Within HSE06, CsP7 (Pbcm) is found to have an ε$_{∞}$ of 5.52, an index of refraction of 2.35, an optical birefringence of 0.451, a reflectance in the transparent region below the gap of 0.162 and an electronic polarizability of 30.0 Å³ per formula unit.

orthorhombic intermetallic WPt (Pmma) was studied in PBEsol + spin-orbit coupling, where its temperature coefficient of resistivity at 300 K equals 0.36 % per K, its 77 K resistivity equals 3.2 uOhm cm, its 8 nm wire resistivity at 300 K along the best of three axes equals 17 uOhm cm, its current-weighted electron mean free path at 300 K equals 5.6 nm, its Drude relaxation time at 300 K equals 10 fs and its κ$_{el}$ at 300 K from the Wiedemann–Franz relation equals 35 W/mK.

Within HSE06 + spin-orbit coupling, electrons in cubic scandium sesquioxide is found to have a S at carrier concentration 1e+18 cm⁻³ and T = 900 K of -646 μV/K, a S at carrier concentration 1e+19 cm⁻³ and T = 900 K of -448 μV/K, a S at carrier concentration 1e+20 cm⁻³ and T = 900 K of -254 μV/K and a S at carrier concentration 1e+21 cm⁻³ and T = 900 K of -90 μV/K.

triclinic PrB$_{2}$O$_{4}$Cl (P$\bar{1}$) was studied in r2SCAN, where its Pr rms displacement from equilibrium along a, ⟨u_a²⟩^(1/2), at 298 K equals 0.073 Å, its b-axis RMS displacement of Pr at 298 K equals 0.073 Å, its root mean square atomic displacement (Pr, ∥ c, 298 K) equals 0.084 Å, its B rms displacement from equilibrium along a, ⟨u_a²⟩^(1/2), at 298 K equals 0.069 Å, its b-axis RMS displacement of B at 298 K equals 0.071 Å and its root mean square atomic displacement (B, ∥ c, 298 K) equals 0.102 Å.

Sn4Se3S (Pm) was studied in r²SCAN+rVV10 and r²SCAN, where its largest longitudinal piezoelectric stress constant equals 0.35 C/m2, its highest longitudinal piezoelectric charge constant d equals 8.1 pC/N, its largest shear component of the piezoelectric strain tensor equals 16.8 pC/N, its hydrostatic charge coefficient d$_{h}$ (absolute value) equals 2.7 pC/N, its longitudinal g$_{max}$ equals 31.2 mV m/N and its largest electromechanical coupling k_t² equals 0.8 %.

Within r2SCAN, the Ni 2p core level of orthorhombic NiB (nickel monoboride) (Cmcm) (reference: NiAl, in space group 221) is found to have an electron binding energy with the Fermi level taken as zero of 853.46 eV, a chemical shift of the core level of 0.66 eV, an initial-state shift of 0.74 eV and a final-state part of the XPS binding energy shift of -0.09 eV.

Within r2SCAN, trigonal MgCdS$_{2}$ (magnesium cadmium sulfide) (P3m1) is found to have a calculated E$_{g}$ (nonpolar reference) of 1.50 eV.

Within r2SCAN, tetragonal NaBiCu$_{2}$F$_{8}$ (sodium bismuth copper fluoride) (I422) (at a temperature of 300 K) is found to have a κ$_{ph}$ ∥ a of 1.4 W/mK, a κ$_{L}$,b of 1.4 W/mK and a c-axis phonon thermal conductivity k$_{ph}$ of 1.4 W/mK.

diopside-type MgCaGe$_{2}$O$_{6}$ was studied in r2SCAN, where its Δa/a (%) per 1% ΔV/V equals 0.29, its Δb/b (%) per 1% ΔV/V equals 0.45 and its Δc/c (%) per 1% ΔV/V equals 0.34.

Within HSE06 + spin-orbit coupling, holes in Rb2ScSi4O10F (I4/m) is found to have a S at carrier concentration 1e+18 cm⁻³ and T = 900 K of 778 μV/K, a S at carrier concentration 1e+19 cm⁻³ and T = 900 K of 579 μV/K, a S at carrier concentration 1e+20 cm⁻³ and T = 900 K of 380 μV/K and a S at carrier concentration 1e+21 cm⁻³ and T = 900 K of 180 μV/K.

hexagonal intermetallic La$_{7}$Rh$_{3}$ (P6$_{3}$mc) was studied in r2SCAN, where its Δa/a (%) per 1% ΔV/V equals 0.29 and its Δc/c (%) per 1% ΔV/V equals 0.42.

Within r2SCAN, monoclinic GaCa$_{2}$GeN (P2$_{1}$/m) (at a temperature of 300 K) is found to have a cubic-to-harmonic force ratio in percent at classical thermal displacements of 18, a four-phonon share of heat-carrying phonon scattering in per cent of 5 and a percentage of lattice thermal conductivity from wave-like tunnelling of 5.